Compound, System, Method, Result
water-solvated [Cu(C2H3O2)2(H2O)3] complex, "square pyramidal, doublet, ligand bound by 2 carboxyl O; ligand, in any protonation state: acetate", B3LYP-D4/C-PCM with no outer waters, length of the bond between Cu and the carboxyl O of the ligand 1.968 Å; shortest Cu–O(water) distance 2.020 Å; longest Cu–O(H2O) bond 2.312 Å
[Cu(CHO2)(H2O)5]+ (solvent: water), "octahedral, doublet, ligand bound by 1 carboxyl O; ligand, in any protonation state: formate", B3LYP-D4/C-PCM with no outer waters, length of the bond between Cu and the carboxyl O of the ligand 1.970 Å; shortest Cu–O(water) distance 2.022 Å; longest Cu–O(H2O) bond 2.365 Å
water-solvated [Cu(C2H4NO2)(OH)(H2O)2] complex, "square pyramidal, doublet, ligand bound by 1 amine N and 1 carboxyl O; ligand, in any protonation state: glycinate", B3LYP-D4/C-PCM with no outer waters, length of the bond between Cu and the carboxyl O of the ligand 1.983 Å; Cu–N coordination bond length for the ligand's amine group 2.035 Å; Cu–O distance to the hydroxido ligand 1.900 Å; shortest Cu–O(water) distance 2.086 Å; longest Cu–O(H2O) bond 2.409 Å
[Cu(C3H5O3)(H2O)4]+ (solvent: water), "octahedral, doublet, ligand bound by 1 alcohol OH and 1 carboxyl O, protonated at coordinated alcohol O; ligand, in any protonation state: L-lactate", B3LYP-D4/C-PCM with no outer waters, length of the bond between Cu and the carboxyl O of the ligand 1.936 Å; bond length from Cu to the ligand's alcohol OH 2.036 Å; shortest Cu–O(water) distance 2.020 Å; longest Cu–O(H2O) bond 2.353 Å
[Cu(C6H4NO2)(H2O)4]+ (solvent: water), "octahedral, doublet, ligand bound by 1 carboxyl O and 1 ring N; ligand, in any protonation state: picolinate", B3LYP-D4/C-PCM with no outer waters, length of the bond between Cu and the carboxyl O of the ligand 1.974 Å; Cu-N(ring) coordination bond length 1.995 Å; shortest Cu–O(water) distance 2.036 Å; longest Cu–O(H2O) bond 2.401 Å
water-solvated [Cu(C3H2O4)(H2O)3] complex, "square pyramidal, doublet, ligand bound by 2 carboxyl O; ligand, in any protonation state: malonate", B3LYP-D4/C-PCM with no outer waters, length of the bond between Cu and the carboxyl O of the ligand 1.937 Å; shortest Cu–O(water) distance 2.037 Å; longest Cu–O(H2O) bond 2.301 Å
water-solvated [Cu(C2H3O2)(OH)(H2O)3] complex, "square pyramidal, doublet, ligand bound by 1 carboxyl O; ligand, in any protonation state: acetate", B3LYP-D4/C-PCM with no outer waters, length of the bond between Cu and the carboxyl O of the ligand 1.975 Å; Cu–O distance to the hydroxido ligand 1.891 Å; shortest Cu–O(water) distance 2.051 Å; longest Cu–O(H2O) bond 2.364 Å